DFT results

## V$_{2}$CAs MAX phase
r²SCAN results
resistivity × MFP, worst axis: 13.4 ×10⁻¹⁶ Ω m²